{"compound": "CrGaP", "space_group": "P6̄2m, no. 189", "method": "PET-OMat-S (machine-learned potential)", "C44 [GPa]": 39.89, "Poisson's ratio (Voigt–Reuss–Hill average)": 0.361, "longitudinal wave speed cL in a polycrystal [km/s]": 5.674, "aggregate shear-wave velocity VS [km/s]": 2.648, "elastic-constant Debye temperature TD [K]": 375.4}